Computed values

Experimentally, GaSe (ε, P-6m2) has a smallest direct gap of 2.13 eV (single crystal, 4.2 K, magneto-optical absorption). According to rev-vdW-DF2, γ′-GaSe (R3̄m) has a calculated lowest direct band-gap energy E_dir of 0.518 eV.